## GeAs2Te4 (R-3m), R-3m ordered phase, 20% dissimilar pairs
MACE-MPA-0 (machine-learned potential) results
remark: doubtful: it includes the strain energy of another functional's geometry
relative energy vs. the R-3m ordering with 40% heteroatomic pairs: 4.508 meV atom⁻¹

## Bi2SrS4 (R3m), R3m ordered phase, 20% dissimilar pairs
LDA results
remark: doubtful: it includes the strain energy of another functional's geometry
relative energy vs. the R-3m ordering with 40% heteroatomic pairs: 159.4 meV atom⁻¹

## In2SnSe4 (R3m), R3m ordered phase, 30% dissimilar pairs
SG4 results
remark: doubtful: it includes the strain energy of another functional's geometry
relative energy vs. the R-3m ordering with 40% heteroatomic pairs: 1.610 meV atom⁻¹

## GeBi2Te4 (R3m), R3m ordered phase, 20% dissimilar pairs
HSE06 results
remark: doubtful: it includes the strain energy of another functional's geometry
relative energy vs. the R-3m ordering with 40% heteroatomic pairs: 14.89 meV atom⁻¹

## Bi2InTe4 (R-3m), R-3m ordered phase, 20% dissimilar pairs
PET-OMat-S (machine-learned potential) results
remark: doubtful: it includes the strain energy of another functional's geometry
relative energy vs. the R-3m ordering with 40% heteroatomic pairs: 29.31 meV atom⁻¹